Computed values

We ran rev-vdW-DF2 on the reaction CH3NC* → CH2NC* + H* on Sc/Si-terminated ScSi(010) (axes c < a < b) (remark: not checked against measurements) and found that its reaction energy (each species adsorbed separately) is 0.35 eV. When the reaction HfI4 → HfI3* + I* at a full inhibitor layer of butanethiol (bound by BuSH → C4H9* + S* + ½ H2; 2.7 per nm²) on bare W(110) (1.48 nm² cell) is calculated with optB88-vdW//r²SCAN+rVV10 (remark: not checked against measurements; the inhibitors move aside, over an unknown barrier), the reaction energy (from the separated reactants to the adsorbed products) is -1.32 eV. When gaseous SO2Br (name: bromodioxosulfur) is calculated with ωB97X-D3(BJ), the zero-point energy is 0.245 eV. When a surface Hf atom (bonded to 5 O, and to F of the adsorbate; 1.0 Å below the adsorbate-free surface's top heavy atom) beside reacted NF3 (split into NO (with O from the slab, with no bond to the surface) and 3 × F (on Hf)) on bare monoclinic HfO2(-111) (coverage 0.76 per nm²) is calculated with r²SCAN on r²SCAN+rVV10 geometries (remark: other products may be lower), the Bader charge of Hf (ground state) is 2.66 e and the Bader charge of Hf (with the core hole, counting its charge) is 2.80 e. When the reactant-complex minimum on the gas-phase potential energy surface for the silylation ScCl3 + SiHCl3 → Sc(SiCl3)Cl2 + HCl (S = 0) is calculated with ωB97X-D3(BJ), the H-Cl distance (bond that the reaction forms) is 3.03 Å and the H-Cl Mayer bond order (bond that the reaction forms) is 0.00. When a parallel bilayer of HfS2 on GaS in AbbA AbC stacking (sites lettered from the bottom, anions in capitals, strained to a common lattice) is calculated with rev-vdW-DF2 (remark: not checked against measurements; sensitive to the choice of valence shells), the energy relative to AbbA BcA stacking is 66.17 meV per unit cell and the interlayer spacing between the facing atomic planes is 3.599 Å. When the boron–nitrogen complex (B_Ga–N_i) in wurtzite gallium mononitride (P63mc) (ground-state structure at each charge state q) is calculated with DD-r²SCAN (remark: not checked against measurements), the lowest principal value of the elastic dipole (positive if it expands the crystal) (charge +1, Fermi level at the valence band top) is -6.6 eV, the middle principal value of the elastic dipole (positive if it expands the crystal) (charge +1, Fermi level at the valence band top) is -4.0 eV and the highest principal value of the elastic dipole (positive if it expands the crystal) (charge +1, Fermi level at the valence band top) is 10.2 eV. We ran PBEsol ΔSCF on r²SCAN+rVV10 geometries on a C atom (in CH3; bonded to 3 H, and to Si of the surface; one of 2 alike) of reacted InMe3 (split into CH3In (on Si) and 2 × CH3 (on Si)) on H-terminated Si(100)-(2×1) (one H per dimer atom) (adsorbed at a surface density of 0.85 × 10¹⁴ per cm²) (remark: not checked against measurements; other products may be lower) and found that its core-level C 1s binding-energy shift (relative to C bonded to 3 H and In in gaseous InMe3) is -0.56 eV. When a freestanding (111)-oriented ZrO2 thin film 2 cation layers thick, cut from the ferroelectric orthorhombic Pca2_1 phase (polar axis along c, clean surfaces) is calculated with r²SCAN+rVV10 (remark: not checked against measurements), the mean bond length of O bound to 2 cations (at the polarization's positive face) is 2.01 Å, the mean Bader charge of O bound to 2 cations (at the polarization's positive face) is -1.27 e, the mean bond length of O bound to 3 cations (at the polarization's positive face) is 2.17 Å, the mean Bader charge of O bound to 3 cations (at the polarization's positive face) is -1.34 e, the mean bond length of O bound to 4 cations (at the polarization's positive face) is 2.23 Å and the mean Bader charge of O bound to 4 cations (at the polarization's positive face) is -1.35 e. When the reaction RuCp2 → C10H9Ru* + H* (by C-H scission, on the surface's metal atoms; RuCp2 = bis(cyclopentadienyl)ruthenium) at a full inhibitor layer of aniline (bound by aniline → C6H6N* + ½ H2; 4.5 per nm²) on TiN(100) (clean surface) (1.78 nm² supercell) is calculated with r²SCAN+rVV10 (remark: not checked against measurements; from a constrained structure, not a true saddle; its electronic state is in doubt), the activation barrier (from the adsorbed state) is 3.85 eV. We ran transition-state theory on optB88-vdW//r²SCAN+rVV10 on the reaction Mo(PhEt)(PhEt·H)* + H2 → MoH(PhEt)* + PhEt·H2 on amorphous SiO2 with 4.1 OH per nm², carrying the product of O-H* + Mo(PhEt)2 → O-Mo(PhEt)(PhEt·H)* (lateral cell area 1.45 nm², under 10 Pa of gas) (remark: not checked against measurements; a lower path may exist; one patch of a glass that a learned potential made; the precursor's own reaction is doubtful; the slab has a lower form; with estimated vibrations) and found that its log10 of the net rate per site in s⁻¹, ignoring competing reactions (150 °C) is -13.7, its log10 of the net rate per site in s⁻¹, ignoring competing reactions (250 °C) is -9.6, its log10 of the net rate per site in s⁻¹, ignoring competing reactions (350 °C) is -6.8 and its log10 of the net rate per site in s⁻¹, ignoring competing reactions (450 °C) is -4.9. When the reaction AlCl3(NH3)(g) → AlCl3(g) + NH3(g) is calculated with B2GP-PLYP-D3(BJ)//ωB97X-D3(BJ) (remark: not checked against measurements), the bond dissociation energy at 0 K is 1.59 eV.